Simulation summary

LuO2 in C2/m, No. 12, arsenic dopant on an oxygen site (next to 1 O), 1 in 16; DFT-HSE06; calculated widest gap near the Fermi level 2.158 eV; calculated gap between filled and empty levels 1.304 eV; net spin moment of the cell 1 μB; largest spin moment on one atom 0.156 μB
NaHCN2 in Pbcm, No. 57, neutral oxygen interstitial, 40-atom cell, from the pure elements; SCAN+rVV10 (remark: doubtful: it includes the strain energy of another functional's geometry); defect formation energy 0.0 eV
AgCu2SnSe4 in I-42m, No. 121, neutral tin vacancy, 32-atom cell; DFT-r2SCAN; density of states within about 0.4 eV of the Fermi level 0.623 states/eV per atom
Ruddlesden–Popper Sr3Ti2O7 in I4/mmm, No. 139, bromine dopant on an oxygen site (site 2 of 3), 1 in 14; MACE-MPA-0 (machine-learned potential); substitution energy 2.7 eV
SnSi3O8 in P-4m2, No. 115; LAK; mean electron mass 0.69 electron masses
HfTi5N5 in C2/m, No. 12; OFR2 (remark: doubtful: it includes the strain energy of another functional's geometry); energy of formation -1.9 eV per atom
Cd5ZnS3Te3 in Cm, neutral S-on-Te antisite (site 3 of 3), 36-atom cell, from the pure elements; DFT (LDA) (remark: doubtful: it includes the strain energy of another functional's geometry); defect formation energy -0.3 eV
LaYCu2 in Fm-3m; PET-OMat-S (machine-learned potential) (remark: without LO-TO splitting); top optical phonon 126 cm⁻¹
TaW4Ir5(110) slab in P4/mmm, No. 123, 3.9 Å film; optB88-vdW; work function 4.4 eV
Ag5AuIn4Sb4 in P-1, No. 2; DFT-r2SCAN (remark: doubtful: a label or description may not fit the structure that was computed); energy of mixing from Au3In2Sb2 and Ag3In2Sb2 in the C2/m structure -2.866 meV/atom
KZnSb in P-6m2, (11-20) surface, 11.2 Å film; optPBE-vdW; ionization potential 3.8 eV
CaYIr(110) slab in F-43m, No. 216, 16.6 Å film; DFT-PBEsol; work function 3.1 eV
Hf3TaNb2C6(010) slab in C2/m, No. 12, 9.6 Å film; DFT-r2SCAN; work function 3.6 eV
FePt2(001) slab in I4/mmm, No. 139, 11.3 Å film; MS-B86bl; work function 5.1 eV
Cs2Mo3As3 in P-6m2, No. 187, silicon dopant on an arsenic site (site 2 of 2), 1 in 12; DFT-HSE06; substitution energy 1.3 eV
Cd3HgS4 in P1, No. 1, neutral cadmium vacancy (site 4 of 6), 32-atom cell, from the pure elements; r²SCAN+D3(BJ)+SOC (remark: doubtful: it includes the strain energy of another functional's geometry); defect formation energy 4.6 eV